Crystal & Space group & System & Theory & Result \\
\hline
Sn$_{2}$SiGeO$_{8}$ & Immm, no. 71 & - & MACE-MPA-0 (machine-learned potential) & modulus of rigidity (Hill average) 113.0 GPa; polycrystalline Young's modulus (Hill) 286.4 GPa; largest normal-mode wavenumber at the simulation cell's Brillouin-zone center 777.2 cm^-1; mixing energy relative to SnGeO$_{4}$ and SnSiO$_{4}$ in the Cmmm structure 2.444 meV atom⁻¹ \\
BiSbSeTe$_{2}$ & R3m, no. 160 & 2D sheet, 2 layers & PBE+D3(BJ) & mean nearest-neighbor separation 3.013 Å; distance between the outermost atomic planes 17.05 Å; average spacing between adjacent layers 9.899 Å \\